Computed values

Within vdW-DF3-opt1, a (10-10)-oriented intermetallic ScTiIr surface (P-62m) (film thickness 9.4 Å) is found to have an average DOS within approximately ±0.2 eV of the Fermi level of 1.340 states/eV per atom.
Sc2RuNi (Fm-3m) was studied in rev-vdW-DF2, where its calculated VBM–CBM gap equals 0.0 eV.
Niobium incorporated on the lanthanum sublattice in rhombohedral perovskite LaGaO3 (1 out of 6) was studied in DFT (r2SCAN) (remark: doubtful), where its largest single-site spin moment (m_max) equals 1.200 μB.
Within r²SCAN+rVV10, bismuth incorporated on the niobium sublattice (site 1 of 2) in ordered NbW0.5Mo0.5Se4 (P3m1) (1 out of 8) is found to have an average DOS within approximately ±0.4 eV of the Fermi level of 0.308 states/eV per atom.
The (001) surface of Mg8AuAl2 (Immm) (21.4 Å film) was studied in DFT (r2SCAN), where its mean distance to the closest neighbouring atom equals 2.831 angstrom, its film thickness t from the outermost nuclear positions equals 19.51 angstrom and its minimum nearest-neighbour distance equals 2.675 angstrom.
The (11-20) surface of Mo2CrRuN4 (P3m1) (7.0 Å film) was studied in DFT (LDA) (remark: doubtful: it includes the strain energy of another functional's geometry), where its surface formation energy equals 2.6 J m⁻².
BiSbSSeTe (C2/m) was studied in rev-vdW-DF2, where its E_f equals -0.3 eV/atom.
Arsenic incorporated on the silicon sublattice in calcium palladium silicide (Ca2Pd3Si) (R-3m) (1 out of 4) was studied in hybrid DFT (HSE06), where its substitution energy equals -0.1 eV.
Pt3SeTe5 (P31m) was studied in DFT (PBEsol), where its E_f equals -0.4 eV/atom.
A neutral vacant sulfur site in Zr5Sb3S (P-31m) (54-atom supercell, elemental reference states) was studied in hybrid DFT (HSE06) (remark: doubtful: it includes the strain energy of another functional's geometry), where its energy of formation equals 2.3 eV.
A neutral vacant selenium site (site 1 of 5) in NbW3Se5Te3 (P3m1) (36-atom supercell) was studied in r²SCAN+rVV10, where its average outward relaxation of the first-neighbor shell around the defect equals -0.124 angstrom and its largest atomic shift in the host crystal equals 0.140 angstrom.
Within hybrid DFT (HSE06), a (101)-oriented intermetallic La4YGa5 surface (P4/mmm) (film thickness 7.2 Å) is found to have an average DOS within approximately ±0.2 eV of the Fermi level of 0.577 states/eV per atom.
a (001)-oriented Cd2CuP2O8 surface (P-1) (film thickness 6.5 Å) was studied in DFT (LDA), where its largest single-site spin moment (m_max) equals 0.000 μB.
A neutral vacant silicon site (site 5 of 7) in Si15C (Cmm2) (supercell of 32 atoms, under silicon-rich conditions) was studied in SevenNet-l3i5 (machine-learned potential) (remark: doubtful: a label or description may not fit the structure that was computed), where its energy of formation equals 1.8 eV.
Within r²SCAN+rVV10, ordered SrZnGe0.5Sn0.5 (P-6m2) is found to have a V/N of 26 A^3/atom.
Within MACE-MPA-0 (machine-learned potential), V7SiAl4C4 (P-3m1) (intermediate pair) is found to have an energy of the pair relative to the two isolated defects of 0.051 eV.